Calculated properties

| Crystal | Space group | Method | Remark | Bulk modulus [GPa] |
|---|---|---|---|---|
| tetragonal CrCoPt2 | P4/mmm | HISS | doubtful | 161 |